Simulation summary

bare α-Al2O3(0001), surface Al atom (bonded to 3 O, and to C of the adsorbate; 0.5 Å above the adsorbate-free surface's top heavy atom; one of 2 alike) beside reacted GaMe3 (split into CH3Ga (on O) and 2 × CH3 (on Al)), coverage 0.73 per nm² / HSE06 ΔSCF on r2SCAN+rVV10 geometries (remark: its lab check passed, but had no case like this; its calibration, in a metal, may not carry over; other products may be lower) / core-level Al 2p3/2 binding energy (from the vacuum level of the adsorbate-free surface, calibrated to one measured line) 77.53 eV
α-cristobalite SiO2(101) with 4.9 single silanols per nm², Al atom (in C12H31AlN3; bonded to 3 N, and to O of the surface) of reacted Al(NEt2)3 (turned into C12H31AlN3 (with H from the slab, on O)), coverage 0.61 per nm² / PBEsol ΔSCF on r2SCAN+rVV10 geometries (remark: its lab check passed, but had no case like this; its calibration, in a metal, may not carry over; other products may be lower) / core-level Al 2p3/2 binding energy (from the vacuum level of the adsorbate-free surface, calibrated to one measured line) 78.95 eV
bare Al(111), surface Al atom (bonded to 9 Al, and to Hf of the adsorbate; 0.1 Å above the adsorbate-free surface's top heavy atom; one of 2 alike) beside intact adsorbed Hf(NMe2)4, coverage 0.91 per nm² / r2SCAN ΔSCF on r2SCAN+rVV10 geometries (remark: its lab check passed, but had no case like this) / core-level Al 2p3/2 binding energy (from the Fermi level, calibrated to one measured line) 72.41 eV / core-level Al 2p3/2 binding-energy shift (relative to the substrate's own line) -0.24 eV / initial-state part of the Al 2p3/2 shift (relative to the substrate's own line) -0.22 eV / final-state (screening) part of the Al 2p3/2 shift (relative to the substrate's own line) -0.02 eV
bare NiAl(110), surface Al atom (bonded to 6 Ni and 4 Al, and to B of the adsorbate; level with the adsorbate-free surface's top heavy atom; one of 2 alike) beside reacted B2H6 (split into B2H5 (on Al and Ni) and H (on Ni)), coverage 1.08 per nm² / RPBE ΔSCF on r2SCAN+rVV10 geometries (remark: its lab check passed, but had no case like this; its calibration, in a metal, may not carry over; other products may be lower) / core-level Al 2p3/2 binding energy (from the Fermi level, calibrated to one measured line) 72.73 eV